DFT results

Calculations on SrPdCu4 (space group P-6m2) (+1.5% biaxial strain in the (0001) plane, other dimensions held) with PBEsol (remark: doubtful: the k-mesh, or the interpolation on it, may be too coarse) yield a density of states within about 0.2 eV of the Fermi level of 0.298 states/eV per atom.

Calculations on Mo₄Re (space group I4/m) with r2SCAN yield a density of states within about 0.2 eV of the Fermi level of 0.763 states/eV per atom.

With PBEsol, we obtain for Ni2CuPb (space group Fm-3m) a density of states within about 0.2 eV of the Fermi level of 0.578 states/eV per atom, a mean Fermi velocity of 5.795 10⁵ m/s, an elastic constant C11 of 150.5 GPa, an elastic constant C12 of 155.5 GPa and an elastic constant C44 of 66.64 GPa.

With HSE06, we obtain for Ca₅PdCu₄ (space group P4/mmm) a density of states within about 0.2 eV of the Fermi level of 0.495 states/eV per atom.

With vdW-DF-cx, we obtain for VPtSe₂Te₂ (space group P3̄m1) a density of states within about 0.2 eV of the Fermi level of 0.545 states/eV per atom, a spin polarisation near the Fermi level of 63.83 % and a largest spin moment on one atom of 1.338 μB.

Calculations on Co4Al3Si (space group R3) (+1.8% shear strain between [1-100] and [0001]) with r2SCAN yield a density of states within about 0.2 eV of the Fermi level of 0.756 states/eV per atom, an energy relative to the unstrained cell of 1.240 meV/atom and a shear stress of 1.912 GPa.

With LAK, we obtain for MoWIr₄Ga₂ (space group P4/mmm) a density of states within about 0.2 eV of the Fermi level of 0.317 states/eV per atom.

With SCAN+rVV10, we obtain for HfTi₂C₄ (space group Immm) (on the lattice of HfTi2B4) a density of states within about 0.2 eV of the Fermi level of 0.402 states/eV per atom.

Calculations on Y₂Ru₃Cu (space group R3̄m) with LDA yield a density of states within about 0.2 eV of the Fermi level of 1.081 states/eV per atom.

Calculations on Fe₂Ni (space group Immm) with BEEF-vdW yield a density of states within about 0.2 eV of the Fermi level of 0.772 states/eV per atom, a mean Fermi velocity of 3.258 10⁵ m/s, a spin polarisation near the Fermi level of -61.74 % and a largest spin moment on one atom of 2.565 μB.

Calculations on NiCo₃Ge₃Si (space group R3) with HSE06 yield a density of states within about 0.2 eV of the Fermi level of 0.281 states/eV per atom.

With PBEsol, we obtain for BaRu₂SiP (space group I4mm) (-3% uniaxial strain along [001]) a density of states within about 0.2 eV of the Fermi level of 0.377 states/eV per atom, an energy relative to the unstrained cell of 3.335 meV/atom and a uniaxial stress, positive in tension of -1.954 GPa.

Calculations on Nb3Pt5 (space group P4/mmm) with r²SCAN+rVV10 yield a density of states within about 0.2 eV of the Fermi level of 0.610 states/eV per atom.

With HSE12s, we obtain for BaYGe₂ (space group Cmcm) a density of states within about 0.2 eV of the Fermi level of 0.666 states/eV per atom.

Calculations on MgLa₄Ag₂Zn (space group R3̄m) (-0.5% uniaxial strain along [0001]) with v2-sregTM yield a density of states within about 0.2 eV of the Fermi level of 1.167 states/eV per atom.

With r²SCAN+rVV10, we obtain for ScNi₂Pt₂Au (space group Imm2) (+2.4% biaxial strain in the (001) plane, other dimensions held) a density of states within about 0.2 eV of the Fermi level of 0.762 states/eV per atom, an energy relative to the unstrained cell of 22.12 meV/atom and a mean in-plane stress, positive in tension of 9.369 GPa.